First-principles data

| compound | symmetry | functional | SOC-corrected r2SCAN band gap [eV] | observed |
|---|---|---|---|---|
| SrSe3 | Pc | r2SCAN+SOC | 0.72 | - |
| SrSO4 | P6422 | r2SCAN+SOC | 6.29 | - |
| Ba2ZnBi2 | Ibam | r2SCAN+SOC | 0.00 | - |
| NaAg2AsCl6 | R3 | r2SCAN+SOC | 3.06 | - |
| CdTiTeO6 | P-31c | r2SCAN+SOC | 2.81 | - |
| SrAcTcN4 | P21/m | r2SCAN+SOC | 2.28 | - |
| KCdPO4 | Cmcm | r2SCAN+SOC | 3.22 | - |
| KAlPH | P63mc | r2SCAN+SOC | 2.65 | - |
| K3Na2SnP3 | Cmce | r2SCAN+SOC | 1.51 | - |
| C4H5N3BrCl | P-1 | r2SCAN+SOC | 2.55 | - |
| Cs2TiTeSe2 | Cmcm | r2SCAN+SOC | 1.12 | - |
| Sr4V2O9 | P-3c1 | r2SCAN+SOC | 2.24 | - |
| C8H8N2O2S4Zn | P-1 | r2SCAN+SOC | 3.08 | - |
| LiBrO3 | P21 | r2SCAN+SOC | 5.23 | - |
| KNa3Pa4O12 | Im-3 | r2SCAN+SOC | 2.84 | - |
| Ba2HgSn | Fm-3m | r2SCAN+SOC | 0.00 | - |
| CsRbCuAs | Ama2 | r2SCAN+SOC | 1.43 | - |
| BaSc2Ge3O10 | P21/m | r2SCAN+SOC | 4.55 | - |
| RbCuThTe3 | Cmcm | r2SCAN+SOC | 1.25 | - |
| CuHg2GaTe4 | I-4 | r2SCAN+SOC | 0.00 | - |
| C30H44P2PtS2 | P-1 | r2SCAN+SOC | 2.91 | - |
| Ca10(AsO4)6(CO3) | P1 | r2SCAN+SOC | 4.43 | - |
| Al6Ge5 | R-3c | r2SCAN+SOC | 0.63 | - |
| K2CdBr2F2 | I4/mmm | r2SCAN+SOC | 3.81 | - |
| C14H16Ag2F6N6O8S2 | C2/m | r2SCAN+SOC | 1.71 | - |
| Y2S3 | Ia-3 | r2SCAN+SOC | 2.55 | Y2S3 (monoclinic, P21/m): band gap 2.58 eV |
| C26H18Br2N2Ni | P-1 | r2SCAN+SOC | 2.09 | - |
| Ba3ZnTa2O9 | P-3m1 | r2SCAN+SOC | 3.87 | - |
| C20H10Cl2N2O2 | P-1 | r2SCAN+SOC | 1.42 | - |
| C30H44S4 | P-1 | r2SCAN+SOC | 2.95 | - |
| Sn3GeS6 | P21/m | r2SCAN+SOC | 0.63 | - |
| Ca4PCl5 | C2/m | r2SCAN+SOC | 2.22 | - |